{"formula": "reaction Rh(CH2CHCHCH2)(Cp)* + H* → Rh(CH2CHCHCH2)* + CpH* on Rh(111)", "xc": "harmonic transition-state theory on optB88-vdW//rev-vdW-DF2", "remark": "the same calculation in rev-vdW-DF2 missed its lab check on barriers; an adsorbate's ring lies on the surface, and has nearly left its metal; the saddle is only one stage's, and another may be higher; a lower path, on which other bonds change too, may exist; DFT didn't follow the whole path", "log10 of the forward rate constant in s⁻¹ at 200 °C, per site at unit coverages": -2.7, "log10 of the forward rate constant in s⁻¹ at 300 °C, per site at unit coverages": 0.0, "log10 of the forward rate constant in s⁻¹ at 400 °C, per site at unit coverages": 1.9}
{"formula": "HCOOH* → CHOH* + O* on EtCp-precovered Mo(110) (2.3 EtCp/nm²)", "case": "lateral cell area: 1.75 nm²", "xc": "harmonic transition-state theory on r2SCAN+rVV10//rev-vdW-DF2", "remark": "the same calculation in rev-vdW-DF2 missed its lab check on clean surfaces' barriers", "log10(k1/s⁻¹), forward step, T = 200 °C": 5.8, "log10(k1/s⁻¹), forward step, T = 300 °C": 7.1, "log10(k1/s⁻¹), forward step, T = 400 °C": 8.0, "log10 kb (s⁻¹ per site, unit coverages) at 300 °C": -5.5}
{"formula": "reaction Ir(C2H4)2(Cp)* → Ir(C2H4)2* + (Cp)* on Ir(111) precovered with 5.6 NH per nm²", "case": "lateral cell area: 1.61 nm²", "xc": "harmonic transition-state theory on r2SCAN+rVV10//rev-vdW-DF2", "remark": "the same calculation in rev-vdW-DF2 missed its lab check on clean surfaces' barriers; the layer rearranges into a lower form than its reference; counts from the reactant's rearranged layer; the search may have missed a lower arrangement of the layer; a lower path, on which other bonds change too, may exist; the saddle is mainly another motion than the bond's breaking; may be too fast, as any rise to the separated fragments isn't counted", "log10(k1/s⁻¹), forward step, T = 200 °C": -6.7, "log10(k1/s⁻¹), forward step, T = 300 °C": -3.4, "log10(k1/s⁻¹), forward step, T = 400 °C": -1.1}
{"formula": "CH3CH(CH3)OH(ads) → CH3CH(CH3)O(ads) + H(ads) on chd-precovered (1.9 nm⁻²) Ru(0001)", "case": "1.59 nm² cell, chd: 1,3-cyclohexadiene", "xc": "harmonic transition-state theory on r2SCAN+rVV10//rev-vdW-DF2", "remark": "the same calculation in rev-vdW-DF2 missed its lab check on clean surfaces' barriers; may be too fast, as any rise to the separated fragments isn't counted", "log10(k1/s⁻¹), forward step, T = 200 °C": 11.3, "log10(k1/s⁻¹), forward step, T = 300 °C": 11.6, "log10(k1/s⁻¹), forward step, T = 400 °C": 11.8}